Simulation summary

- PSG with a cation fraction P/(P + Si) of 1/9 (model Si32P4O74), reaction P-O + CH3OH → P-OCH3 + H-O of one molecule with one P-O bond, at one 1.56 Å bond picked as typical, with the attacked P bonded to 4 O, and the leaving O to 1 P and 1 Si at an angle of 144° to the bond, in the product: r2SCAN+rVV10 (remark: the glass is a bond-switching model) net charge on the attacked P by Bader partitioning 3.77 e, Bader charge on the leaving O atom -1.50 e, Bader charge on the O atom of the molecule -1.37 e, net atomic charge of the transferred H from Bader analysis 0.68 e
- borophosphosilicate glass with a 3:2:14 molar ratio of boron to phosphorus to silicon (model composition Si28B6P4O75), reaction P=O + HCl → P(Cl)-OH of one molecule with one P=O bond, at one 1.45 Å bond picked as typical, with the attacked P bonded to O at 1.45, O at 1.56, O at 1.56 and O at 1.58 Å, and the double bond's O to 1 P, with the molecule beside it, before it reacts: r2SCAN+rVV10 (remark: the glass is a bond-switching model) net charge on the attacked P by Bader partitioning 3.77 e, QTAIM charge of the double-bond oxygen atom -1.47 e, Bader charge on the Cl atom of the molecule -0.36 e, net atomic charge of the transferred H from Bader analysis 0.35 e